Computed values

compound, space group, case, functional, remark, result
GaVO4, C2/m, "Mo on V's site, in the growth that favours it most", r2SCAN with HSE06 band edges, further charges may be stable, formation energy with Fermi level at valence band top (charge +1) -2.54 eV; formation energy with Fermi level at valence band top (charge 0) 0.47 eV
ZrO2, P42/nmc, "Zr-site Hf (Hf_Zr), growth conditions most conducive to defect formation", r2SCAN with HSE06 band edges, further charges may be stable, formation energy with Fermi level at valence band top (charge 0) 0.15 eV
SrTiN2, P4/nmm, "Ti self-interstitial (Ti_i), growth conditions most conducive to defect formation", r2SCAN with HSE06 band edges, further charges may be stable, formation energy with Fermi level at valence band top (charge +4) -3.38 eV; formation energy with Fermi level at valence band top (charge +3) -1.54 eV; formation energy with Fermi level at valence band top (charge +2) 0.35 eV
C9H7NO4Zn, C2/c, "O-site F (F_O), 8f site at (0.06, 0.1, 0.57), in equilibrium with the host's decomposition products", r2SCAN+rVV10 with HSE06 band edges, -, formation energy with Fermi level at valence band top (charge +1) -0.79 eV
KNb3O8, Cmcm, "O-site Cl (Cl_O), Wyckoff position 8f (0, 0.43, 0.56), at the chemical potential limit most favorable to the defect", r2SCAN with HSE06 band edges, further charges may be stable, formation energy with Fermi level at valence band top (charge +1) -2.40 eV; formation energy with Fermi level at valence band top (charge 0) 1.21 eV
Ca2TiSnSi2O10, P-1, "Al on Ti's site, in the growth that favours it most", r2SCAN with HSE06 band edges, -, formation energy with Fermi level at valence band top (charge 0) 1.37 eV
La5O2NS4, C2/m, "O-site C (C_O), 4i, frac. coords. 0.5 0 0.09, growth conditions minimizing the defect's E_form", r2SCAN with HSE06 band edges, further charges may be stable, formation energy with Fermi level at valence band top (charge +3) 0.78 eV
o-HfO2, Pca21, "Hf-site Al (Al_Hf), growth conditions most conducive to defect formation", r2SCAN with HSE06 band edges, further charges may be stable, formation energy with Fermi level at valence band top (charge +1) 1.54 eV; formation energy with Fermi level at valence band top (charge 0) 2.75 eV; formation energy with Fermi level at valence band top (charge -1) 3.81 eV
Ta2O3(TeO3)2, P21/c, "Ta-site vanadium, at (0.37, 0.0, 0.6), Wyckoff 4e, for the growth condition that minimizes the defect's E_f", r2SCAN with HSE06 band edges, -, formation energy with Fermi level at valence band top (charge +1) -0.31 eV; formation energy with Fermi level at valence band top (charge 0) 0.67 eV
Ba2LaSbO6, R-3, "La-site Gd (Gd_La), growth conditions most conducive to defect formation", r2SCAN with HSE06 band edges, further charges may be stable, formation energy with Fermi level at valence band top (charge 0) 0.16 eV
Ba4Ga2O7, P21/c, "Ga-site Sn (Sn_Ga), at (0.07, 0.07, 0.2), Wyckoff 4e, for the growth condition that minimizes the defect's E_f", r2SCAN with HSE06 band edges, further charges may be stable, formation energy with Fermi level at valence band top (charge 0) 1.37 eV
zeta-Nb2O5, -, "Nb-site Ta (Ta_Nb), growth conditions most conducive to defect formation", r2SCAN with HSE06 band edges, further charges may be stable, formation energy with Fermi level at valence band top (charge 0) 0.01 eV
SrCa3Ge2, Pmc21, "interstitial Sr, in the growth that favours it most", r2SCAN with HSE06 band edges, further charges may be stable, formation energy with Fermi level at valence band top (charge +2) 1.33 eV; formation energy with Fermi level at valence band top (charge +1) 2.12 eV; formation energy with Fermi level at valence band top (charge 0) 2.93 eV
Ba2Y(CO3)2F3, Pbcn, "La on Ba's site, in the growth that favours it most", r2SCAN with HSE06 band edges, -, formation energy with Fermi level at valence band top (charge +1) -2.90 eV; formation energy with Fermi level at valence band top (charge 0) 2.93 eV; formation energy with Fermi level at valence band top (charge -1) 8.31 eV; formation energy with Fermi level at valence band top (charge -2) 14.88 eV; formation energy with Fermi level at valence band top (charge -3) 20.93 eV
Y6WO12, R-3, "W-site Nb (Nb_W), growth conditions most conducive to defect formation", r2SCAN with HSE06 band edges, -, formation energy with Fermi level at valence band top (charge 0) 1.03 eV; formation energy with Fermi level at valence band top (charge -1) 2.01 eV
BaBi2B4O10, P21/c, "Ba-on-Bi antisite defect (Ba_Bi), at (0.27, 0.65, 0.63), Wyckoff 4e, for the growth condition that minimizes the defect's E_f", r2SCAN with HSE06 band edges, further charges may be stable, formation energy with Fermi level at valence band top (charge 0) 1.39 eV; formation energy with Fermi level at valence band top (charge -1) 2.60 eV
BaMgAsF, P4/nmm, "Mg on Ba's site, in the growth that favours it most", r2SCAN with HSE06 band edges, -, formation energy with Fermi level at valence band top (charge 0) 1.18 eV
Lu3B5O12, Pmna, "B-site Ge (Ge_B), 4h site at (0, 0.46, 0.15), under the most favorable growth conditions for the defect", r2SCAN with HSE06 band edges, further charges may be stable, formation energy with Fermi level at valence band top (charge +1) -2.46 eV
orthorhombic BaCO3, Pnma, "Ba self-interstitial (Ba_i), growth conditions most conducive to defect formation", r2SCAN with HSE06 band edges, further charges may be stable, formation energy with Fermi level at valence band top (charge +2) -3.80 eV
Ba3As2P4O16, C2/c, "Ge on As's site, in the growth that favours it most", r2SCAN with HSE06 band edges, -, formation energy with Fermi level at valence band top (charge +1) -0.57 eV
tetragonal BaWO4, -, "interstitial H (H_i), growth conditions most conducive to defect formation", r2SCAN with HSE06 band edges, -, formation energy with Fermi level at valence band top (charge +1) -1.96 eV; formation energy with Fermi level at valence band top (charge 0) 2.83 eV; formation energy with Fermi level at valence band top (charge -1) 6.35 eV
Ba4RhSbO8, Cmmm, "Rh self-interstitial (Rh_i), growth conditions most conducive to defect formation", r2SCAN with HSE06 band edges, further charges may be stable, formation energy with Fermi level at valence band top (charge +2) 2.32 eV; formation energy with Fermi level at valence band top (charge +1) 3.06 eV
K2AgSb3O9, Pn-3, "Ho on Ag's site, in the growth that favours it most", r2SCAN with HSE06 band edges, further charges may be stable, formation energy with Fermi level at valence band top (charge +1) 1.23 eV
Tb3ONSe2, C2/m, "Se-on-O antisite defect (Se_O), growth conditions most conducive to defect formation", r2SCAN with HSE06 band edges, -, formation energy with Fermi level at valence band top (charge +2) -0.19 eV; formation energy with Fermi level at valence band top (charge 0) 2.05 eV
AgMnO4, P21/c, "Mn-site Mo (Mo_Mn), chemical potentials set by the host's decomposition products", r2SCAN with HSE06 band edges, -, formation energy with Fermi level at valence band top (charge +1) 1.38 eV; formation energy with Fermi level at valence band top (charge 0) 0.84 eV; formation energy with Fermi level at valence band top (charge -1) 1.01 eV
WO3, P21/c, "O-site H (H_O), at (0.04, 0.54, 0.28), Wyckoff 4e, for the growth condition that minimizes the defect's E_f", r2SCAN with HSE06 band edges, further charges may be stable, formation energy with Fermi level at valence band top (charge +1) -0.84 eV
CaBi2HfO6, R3, "Hf-site Nb (Nb_Hf), growth conditions most conducive to defect formation", r2SCAN with HSE06 band edges, -, formation energy with Fermi level at valence band top (charge +1) -2.31 eV; formation energy with Fermi level at valence band top (charge 0) 0.78 eV; formation energy with Fermi level at valence band top (charge -1) 4.17 eV; formation energy with Fermi level at valence band top (charge -2) 7.79 eV; formation energy with Fermi level at valence band top (charge -3) 11.04 eV
Ba2Sc2(B2O5)(BO3)2, C2/c, "Sc-site Gd (Gd_Sc), 4a (0, 0, 0), allowed μi giving the lowest defect ΔHf", r2SCAN with HSE06 band edges, -, formation energy with Fermi level at valence band top (charge 0) 0.56 eV
ordered In0.5Al0.5N, Pmc21, "In-site Mn (Mn_In), chemical potentials set by the host's decomposition products", r2SCAN with HSE06 band edges, -, formation energy with Fermi level at valence band top (charge +2) -0.83 eV; formation energy with Fermi level at valence band top (charge +1) -0.17 eV; formation energy with Fermi level at valence band top (charge 0) 1.07 eV
alpha-AlF3, R-3c, "Al-site Si (Si_Al), growth conditions most conducive to defect formation", r2SCAN with HSE06 band edges, -, formation energy with Fermi level at valence band top (charge +1) -5.57 eV; formation energy with Fermi level at valence band top (charge 0) 3.94 eV; formation energy with Fermi level at valence band top (charge -1) 12.08 eV
Sr3Al3Ge2SbO14, P321, "Sb-site W (W_Sb), growth conditions most conducive to defect formation", r2SCAN with HSE06 band edges, -, formation energy with Fermi level at valence band top (charge +1) -2.87 eV; formation energy with Fermi level at valence band top (charge 0) 1.34 eV; formation energy with Fermi level at valence band top (charge -1) 6.53 eV
zinc-blende GaAs, F-43m, "Pd on Ga's site, in the growth that favours it most", r2SCAN with HSE06 band edges, -, formation energy with Fermi level at valence band top (charge -1) 2.53 eV; formation energy with Fermi level at valence band top (charge -2) 3.60 eV; formation energy with Fermi level at valence band top (charge -3) 5.36 eV